DFT results

r2SCAN+rVV10 gives H4 O4 Si3 in P21 a density of 1.92 g/cm³, an energy above competing phases of 37 meV/atom and a cohesive energy of 4.83 eV/atom.
r2SCAN+U+rVV10 predicts that F2 Mo2 O5 in P1 has a density of 4.09 g/cm³ and an energy above competing phases of 53 meV/atom.
r2SCAN+rVV10 predicts that HfZrSe2S2 in P3m1 has a density of 5.67 g/cm³, an energy above competing phases of 11 meV/atom and a cohesive energy of 5.71 eV/atom.
r2SCAN meta-GGA predicts that CrVO4-type GaPO4 in Cmcm has a density of 4.43 g/cm³, an energy above competing phases of 29 meV/atom and a cohesive energy of 5.21 eV/atom. Measurements on GaPO4 (trigonal, P3121) find a density of 3.567 g/cm³.
DFT (PBEsol) predicts that As3 C8 Sn3 Ta3 Ti9 in Pm has a density of 7.67 g/cm³, an energy above competing phases of 43 meV/atom and a states at Fermi level of 0.46 per eV per atom.
r2SCAN meta-GGA predicts that Ge1 Ni2 Ti1 in Fm-3m has a density of 7.99 g/cm³, an energy above competing phases of 93 meV/atom, a cohesive energy of 4.95 eV/atom and a states at Fermi level of 0.53 per eV per atom.
r2SCAN+rVV10 gives Ag1 Hg1 Ti6 in Pm-3 a density of 7.32 g/cm³, an energy above competing phases of 30 meV/atom, a cohesive energy of 4.25 eV/atom and a states at Fermi level of 0.94 per eV per atom.
r2SCAN meta-GGA gives La2 O7 Pb4 in C2/m a density of 7.59 g/cm³, an energy above competing phases of 19 meV/atom and a cohesive energy of 5.19 eV/atom.
r2SCAN meta-GGA predicts that Co1 Ga1 La1 in Pnma has a density of 7.38 g/cm³, an energy above competing phases of 89 meV/atom, a cohesive energy of 4.20 eV/atom and a states at Fermi level of 0.59 per eV per atom.
r2SCAN meta-GGA gives K1 Nb2 P1 S2 in P63/mmc a density of 4.75 g/cm³, an energy above competing phases of 23 meV/atom, a cohesive energy of 5.12 eV/atom and a states at Fermi level of 0.20 per eV per atom.
r2SCAN meta-GGA gives B2 Ca3 N4 in Pm-3m a density of 2.59 g/cm³, an energy above competing phases of 27 meV/atom and a cohesive energy of 5.53 eV/atom. In experiments on B2 Ca3 N4 (β, cubic, Im-3m), the density is 2.511 g/cm³ (calculated from X-ray cell).
r2SCAN+U predicts that O4 Pb2 Th1 in I4/mmm has a density of 9.16 g/cm³ and an energy above competing phases of 11 meV/atom.
r2SCAN meta-GGA predicts that wurtzite zinc sulfide has a density of 4.13 g/cm³, an energy above competing phases of -597 meV/atom and a cohesive energy of 3.19 eV/atom. Experimentally, it has a density of 4.09 g/cm³ (wurtzite 2H, X-ray density). Experimentally, ZnS (phase not stated) has a cohesive energy of 143.4 kcal/mol.
r2SCAN meta-GGA predicts that titanium(IV) nitride in Pm-3m has a density of 4.67 g/cm³, an energy above competing phases of 288 meV/atom, a cohesive energy of 6.16 eV/atom and a states at Fermi level of 0.34 per eV per atom.
r2SCAN meta-GGA gives Mo4 N16 Na3 Si4 Ti3 in P3m1 a density of 4.88 g/cm³, a cohesive energy of 5.59 eV/atom and a states at Fermi level of 0.07 per eV per atom.
r2SCAN meta-GGA gives Al4 Mo1 Re7 in P4mm a density of 14.51 g/cm³, an energy above competing phases of 70 meV/atom, a cohesive energy of 6.30 eV/atom and a states at Fermi level of 0.45 per eV per atom.
r2SCAN meta-GGA gives O1 Pt2 Zn1 in Cmcm (treated as non-magnetic) a density of 14.89 g/cm³, a cohesive energy of 4.46 eV/atom and a states at Fermi level of 0.522 per eV per atom.
r2SCAN meta-GGA gives KLaAu2Sb2 in P63/mmc a density of 7.64 g/cm³, a cohesive energy of 3.66 eV/atom and a states at Fermi level of 0.132 per eV per atom.
r2SCAN meta-GGA predicts that Co2 Si2 Yb1 in I4/mmm has a density of 8.08 g/cm³, an energy above competing phases of -98 meV/atom, a cohesive energy of 4.84 eV/atom and a states at Fermi level of 0.81 per eV per atom.
r2SCAN meta-GGA predicts that Ta3Sn in Pm-3n has a density of 14.82 g/cm³, an energy above competing phases of 0 meV/atom, a cohesive energy of 6.87 eV/atom and a states at Fermi level of 1.21 per eV per atom.
r2SCAN meta-GGA predicts that In1 Pd5 Ti3 in P4/mmm has a density of 9.14 g/cm³, an energy above competing phases of 15 meV/atom, a cohesive energy of 4.71 eV/atom and a states at Fermi level of 0.78 per eV per atom.
r2SCAN meta-GGA predicts that Ga4 O12 Sc3 Ti1 in P-1 has a density of 4.67 g/cm³, an energy above competing phases of 34 meV/atom and a cohesive energy of 5.98 eV/atom.
r2SCAN+D4 predicts that Lu2YC in Immm (no spin) has a density of 7.96 g/cm³ and a states at Fermi level of 1.068 per eV per atom.
r2SCAN meta-GGA predicts that Ag2 O8 Te3 in P-1 has a density of 6.36 g/cm³ and a cohesive energy of 3.53 eV/atom.
r2SCAN+rVV10 gives Zn2Sb6Te4Se5S2 in P-3m1 a density of 5.79 g/cm³, an energy above competing phases of 53 meV/atom and a cohesive energy of 2.95 eV/atom.
r2SCAN+rVV10 gives Nb4 Se26 W9 in P-62c a density of 7.99 g/cm³, an energy above competing phases of 22 meV/atom, a cohesive energy of 5.15 eV/atom and a states at Fermi level of 0.27 per eV per atom.
r2SCANh predicts that Be1 Ca16 La7 O48 Sb8 in P1 has a density of 5.05 g/cm³ and an energy above competing phases of 86 meV/atom.
r2SCAN meta-GGA predicts that B32 I1 Li6 Na2 Ti12 in R-3m has a density of 3.38 g/cm³, a cohesive energy of 5.89 eV/atom and a states at Fermi level of 0.125 per eV per atom.
r2SCAN meta-GGA predicts that bismuth dioxide in F-43m has a density of 9.28 g/cm³, an energy above competing phases of 107 meV/atom and a cohesive energy of 3.65 eV/atom.
r2SCAN meta-GGA predicts that Al1 Bi2 Mn4 Sb2 in P42/m has a density of 7.41 g/cm³, an energy above competing phases of 114 meV/atom, a cohesive energy of 2.98 eV/atom and a states at Fermi level of 0.30 per eV per atom.
r2SCAN meta-GGA gives GaIr2O6 in P42/mnm a density of 9.77 g/cm³, an energy above competing phases of -17 meV/atom, a cohesive energy of 5.03 eV/atom and a states at Fermi level of 0.36 per eV per atom.
r2SCANh predicts that Ag8 N16 P7 Re1 in P-4 has a density of 6.79 g/cm³.